First-principles data

crystal, space group, system, functional, remark, result
VMo2Se2Te4, P3m1, -, HISS, -, largest single-site spin moment (m_max) 1.626 Bohr magnetons
Cs2ThI6, Fm-3m, -, r²SCAN, -, volume 50.1 A^3/atom
La5P4Sb, R-3m, -, HSE06, doubtful: it includes the strain energy of another functional's geometry, enthalpy of formation -1.72 eV/atom
La2AsN, P4/mmm, under uniaxial strain of +2.4% in the [110] direction, GGA-PBEsol, -, volume 24.2 A^3/atom
U-Ir-Ga compound UIrGa5, P4/mmm, "+1.5% uniaxial deformation along [100], cell otherwise fixed", r²SCAN, -, average nearest-neighbor distance 2.662 Å; shortest U–X distance (X in the first shell) 2.933 Å; first-shell U bond distance (max.) 3.338 Å
RbAlSbH, P63mc, -, r²SCAN, -, CBM effective mass 0.36 m_e
TaW2AlC2 (tantalum tungsten aluminum carbide), P63/mmc, -, LDA, -, density of states within about 0.4 eV of the Fermi energy 0.505 states/eV per atom
Mg-La-Pt-Ag compound Mg4La2PtAg, Amm2, -, r2SCAN+SOC, -, density of states within about 0.2 eV of the Fermi energy 0.522 states/eV per atom
ScHf2As (scandium hafnium arsenide), Cmcm, -, r²SCAN, -, density of states within about 0.2 eV of the Fermi energy 0.855 states/eV per atom; G_Hill 57.14 GPa; polycrystalline Young's modulus (Hill) 146.3 GPa; polycrystalline Poisson's ratio ν (Hill average) 0.280; polycrystalline longitudinal elastic wave velocity vl 4.399 km s⁻¹; vt (polycrystal) 2.432 km s⁻¹
kesterite-type copper zinc tin sulphide, -, pressurized to 16 GPa, HSE06, -, calculated band gap 1.90 eV
BaSrCa2Se8, P422, -, HSE06, -, volume 27.0 A^3/atom
Ni-Cu compound Ni2Cu7, Immm, -, r²SCAN, -, K0 177 GPa
CrMoPAs3, Cm, fixed WMoPAs3 cell, PBEsol+DMFT, -, highest long-lived on-site d-electron moment in the paramagnetic (PM) phase 0.742 Bohr magnetons; max. d-shell μ_inst 2.123 Bohr magnetons; ratio of the quasiparticle effective mass to the band mass 1.508
Ag-Al compound Ag2Al, Cmmm, under uniaxial strain of +0.5% in the [010] direction, r²SCAN, -, first-shell Al bond distance (max.) 2.982 Å; average transverse strain -0.186 %
Al5PtPd2, I4/mmm, -, r²SCAN, -, single-crystal elastic constant C33 190.4 GPa; single-crystal elastic constant C44 73.66 GPa; polycrystalline Poisson's ratio ν (Hill average) 0.311; polycrystalline longitudinal elastic wave velocity vl 5.595 km s⁻¹; vt (polycrystal) 2.930 km s⁻¹; elastic Debye temperature θD 399.9 K
La2Ag3Au, Pmm2, -, r²SCAN, -, density of states within about 0.2 eV of the Fermi energy 0.783 states/eV per atom
Cd4MgSTe4, R3m, -, GGA-PBEsol, without LO-TO splitting, top zone-centre optical mode 277 cm-1
Sc2W2BC2, P1, +1.6% equibiaxial strain in (001), v2-sregTM, -, density of states within about 0.4 eV of the Fermi energy 0.435 states/eV per atom
AgC2Se2O6F6, P-1, fixed AgC2S2O6F6 cell, PBEsol+D3(BJ), -, density of states within about 0.4 eV of the Fermi energy 0.163 states/eV per atom
K3Tl2AuO2Te, P-4m2, -, GGA-PBEsol, doubtful, average ε∞ 6.362; directionally averaged long-wavelength refractive index 2.522
Mg-Ag-Pd-Al compound Mg2Ag3PdAl4, P1, under uniaxial strain of +0.8% in the [100] direction, rMS-RPBEl, -, density of states within about 0.2 eV of the Fermi energy 0.278 states/eV per atom
Ta-Ru-Co-Ga compound TaRuCoGa, P-43m, -, SOGGA, doubtful: it includes the strain energy of another functional's geometry, enthalpy of formation -0.44 eV/atom
Sr2TeSe2, I4/mmm, -, PBE0, -, calculated band gap 2.09 eV
Ti5FeSn2O (titanium iron tin oxide), Cm, -, r²SCAN, -, volume 15.7 A^3/atom